Calculated properties

Formula, Symmetry, Case, Theory, Result
Pb3CdSe4, R-3m, neutral Pb vacancy, r2SCAN+rVV10, net magnetic moment of the vacancy supercell relative to the pristine supercell 0.00 μB
Sc2Ti4O9, P-3c1, (01-12) surface, r2SCAN, energy of adsorption of CO (r²SCAN meta-GGA) -1.263 eV
triclinic Ga₁₈O₄₂As₅N, P1, -, HSEsol, ΔH_f -1.7 eV per atom
triclinic Bi₄O₇(102) surface, P-1, against: water, band alignment in G0W0 (on r2SCAN's bands), IP (G0W0) 6.97 eV; electron affinity from one-shot GW 4.59 eV; CBM energy above the H⁺/H₂ redox level at pH 7 (G₀W₀) -0.56 eV; OER overpotential χ(O₂) supplied by the G₀W₀ valence band edge at pH 7 1.71 eV; G0W0 limiting driving force for water splitting at pH 7 -0.56 eV
tetragonal U₂YO₇, I4, -, HSE06, calculated E_gap 2.5 eV
cubic SnTi₃, Pm-3m, -, r2SCAN+rVV10, shear modulus G 50 GPa; elastic modulus 130 GPa
tetragonal TlBC₄N₄, I4₁/a, -, r2SCAN+rVV10, ΔH_f 0.2 eV per atom
Sr(AsF6)2, P-4m2, (001) surface, "HSE06, as a correction to r2SCAN+rVV10", "HSE06 ionization potential 12.26 eV; E_vac − E_CBM (HSE06, most stable face) 4.01 eV"
monoclinic AlCsSe₂, C2/c, -, r2SCAN+rVV10, mass per unit volume 3.97 g/cc; energy relative to the most stable decomposition products -99 meV/atom; cohesive energy 3.87 eV per atom
Fe2VSe3, P21/c, -, HSE06, largest site-resolved magnetic moment 3.39 μB; spontaneous magnetization 0.00 T; E(lowest non-FM order) − E(FM) -282 meV per magnetic atom
orthorhombic CuSbTe₂, Pnma, -, "the study of doping limits (r2SCAN+rVV10, against HSE06's band edges)", "n-type doping limit below the conduction band minimum 0.39 eV; Fermi-level limit for hole doping, measured upward from the top of the valence band -0.30 eV"
trigonal Ta₁₈RhLi₁₇O₃₆, P-3m1, -, HSE06, calculated E_gap 2.6 eV
tetragonal Ag₄SiO₄, P4₂/n, -, r2SCAN, mass per unit volume 6.65 g/cc; energy relative to the most stable decomposition products -9 meV/atom; cohesive energy 4.17 eV per atom
cubic Sn₂Lu₂O₇, Fd-3m, -, HSEsol, calculated E_gap 4.5 eV
monoclinic Ti₃O₁₃P₃, P2₁/m, -, HSE06, calculated E_g^dir 1.80 eV
LaSc3Te6, P21/m, -, HSE06, calculated E_gap 0.5 eV